r2SCAN molecular dynamics gives the recoil ejection of OSiF2(OH) from the surface of HF-dosed α-cristobalite SiO2(101) (3.7 nm⁻² HF on a surface with 4.9 nm⁻² F) (single 12.48 eV recoil event, entire OSiF2(OH) fragment knocked perpendicularly away from the surface, initially held by 1 O–Si bond with its O atom 2.60 Å lower than the highest atom, lateral cell area 1.63 nm², 0 K) an E_k of OSiF2(OH) normal to the surface (t = 11.8 fs) of 10.65 eV, an E_k of OSiF2(OH) normal to the surface (t = 22.3 fs) of 8.35 eV, an E_k of OSiF2(OH) normal to the surface (t = 36.19 fs) of 5.60 eV, an E_k of OSiF2(OH) normal to the surface (t = 53.39 fs) of 2.94 eV, an E_k of OSiF2(OH) normal to the surface (t = 80.6 fs) of 1.13 eV and an E_k of OSiF2(OH) normal to the surface (t = 116.47 fs) of 0.96 eV.